First-principles data

Ti$_{2}$PdSn [P4/mmm]
functional: r2SCAN meta-GGA
reflectance at 450 nm: 41 %
reflectance at 550 nm: 48 %
reflectance at 633 nm: 51 %
reflectance at 650 nm: 52 %

Ni$_{2}$Sc$_{3}$B$_{2}$N$_{3}$ [I4/mmm]
functional: r2SCAN meta-GGA
reflectance at 450 nm: 33 %
reflectance at 550 nm: 34 %
reflectance at 633 nm: 25 %
reflectance at 650 nm: 24 %

FeRhCu [P4/nmm]
functional: r2SCAN meta-GGA
reflectance at 450 nm: 59 %
reflectance at 550 nm: 62 %
reflectance at 633 nm: 67 %
reflectance at 650 nm: 67 %

Ni₂CuB₂ [P4/mbm, tetragonal]
functional: r2SCAN meta-GGA
reflectance at 450 nm: 49 %
reflectance at 550 nm: 46 %
reflectance at 633 nm: 48 %
reflectance at 650 nm: 49 %

BaIrCuGa2 [P4/mmm]
functional: r2SCAN meta-GGA
reflectance at 450 nm: 44 %
reflectance at 550 nm: 40 %
reflectance at 633 nm: 39 %
reflectance at 650 nm: 38 %

Ni4RhPt [P4/mmm]
functional: r2SCAN meta-GGA
reflectance at 450 nm: 69 %
reflectance at 550 nm: 69 %
reflectance at 633 nm: 73 %
reflectance at 650 nm: 74 %

Sr2RhCu6Zn [C2/m]
functional: r2SCAN meta-GGA
reflectance at 450 nm: 58 %
reflectance at 550 nm: 56 %
reflectance at 633 nm: 59 %
reflectance at 650 nm: 59 %

IrPt2Zn3 [Cmmm]
functional: r2SCAN meta-GGA
reflectance at 450 nm: 52 %
reflectance at 550 nm: 56 %
reflectance at 633 nm: 59 %
reflectance at 650 nm: 59 %

Ca$_{2}$Cu$_{2}$Ga [Immm]
functional: r2SCAN meta-GGA
reflectance at 450 nm: 58 %
reflectance at 550 nm: 66 %
reflectance at 633 nm: 67 %
reflectance at 650 nm: 68 %

InTa$_{2}$Se$_{4}$ [Imm2]
functional: r2SCAN+rVV10
reflectance at 450 nm: 41 %
reflectance at 550 nm: 33 %
reflectance at 633 nm: 32 %
reflectance at 650 nm: 33 %

Hf$_{2}$Pd$_{4}$In$_{3}$ [P$\bar{3}$m1]
functional: r2SCAN meta-GGA
reflectance at 450 nm: 43 %
reflectance at 550 nm: 45 %
reflectance at 633 nm: 46 %
reflectance at 650 nm: 47 %

LaYB$_{12}$ [Fm$\bar{3}$m]
functional: r2SCAN meta-GGA
reflectance at 450 nm: 27 %
reflectance at 550 nm: 20 %
reflectance at 633 nm: 7 %
reflectance at 650 nm: 5 %

BaLaZn2Ge2 [P-3m1]
functional: r2SCAN meta-GGA
reflectance at 450 nm: 40 %
reflectance at 550 nm: 42 %
reflectance at 633 nm: 50 %
reflectance at 650 nm: 50 %

LaNiZn$_{2}$Al [Imm2]
functional: r2SCAN meta-GGA
reflectance at 450 nm: 56 %
reflectance at 550 nm: 53 %
reflectance at 633 nm: 55 %
reflectance at 650 nm: 56 %

La$_{2}$CuZn$_{4}$Al$_{3}$ [P$\bar{4}$m2]
functional: r2SCAN meta-GGA
reflectance at 450 nm: 54 %
reflectance at 550 nm: 55 %
reflectance at 633 nm: 55 %
reflectance at 650 nm: 54 %

Ca$_{2}$LaRh$_{9}$ [R$\bar{3}$m]
functional: r2SCAN meta-GGA
reflectance at 450 nm: 63 %
reflectance at 550 nm: 67 %
reflectance at 633 nm: 68 %
reflectance at 650 nm: 68 %

ScMg5In6 [Immm]
functional: r2SCAN meta-GGA
reflectance at 450 nm: 72 %
reflectance at 550 nm: 70 %
reflectance at 633 nm: 72 %
reflectance at 650 nm: 72 %

Nb$_{6}$AlSn [Pm$\bar{3}$]
functional: r2SCAN meta-GGA
reflectance at 450 nm: 56 %
reflectance at 550 nm: 56 %
reflectance at 633 nm: 58 %
reflectance at 650 nm: 58 %

Ca$_{3}$PdGa$_{3}$Si$_{2}$ [P$\bar{6}$2m]
functional: r2SCAN meta-GGA
reflectance at 450 nm: 54 %
reflectance at 550 nm: 58 %
reflectance at 633 nm: 54 %
reflectance at 650 nm: 53 %

Ho$_{4}$RhIn [F$\bar{4}$3m]
functional: r2SCAN meta-GGA
reflectance at 450 nm: 57 %
reflectance at 550 nm: 49 %
reflectance at 633 nm: 45 %
reflectance at 650 nm: 47 %

Mg$_{6}$Zn$_{6}$In [Immm]
functional: r2SCAN meta-GGA
reflectance at 450 nm: 87 %
reflectance at 550 nm: 86 %
reflectance at 633 nm: 87 %
reflectance at 650 nm: 87 %

CaLa$_{2}$InC [P4/mmm]
functional: r2SCAN meta-GGA
reflectance at 450 nm: 46 %
reflectance at 550 nm: 48 %
reflectance at 633 nm: 44 %
reflectance at 650 nm: 43 %

KPd$_{2}$Bi$_{2}$ [C2/m]
functional: r2SCAN+rVV10
reflectance at 450 nm: 44 %
reflectance at 550 nm: 49 %
reflectance at 633 nm: 48 %
reflectance at 650 nm: 48 %

Mg$_{2}$ZrIn [P4/mmm]
functional: r2SCAN meta-GGA
reflectance at 450 nm: 46 %
reflectance at 550 nm: 50 %
reflectance at 633 nm: 52 %
reflectance at 650 nm: 52 %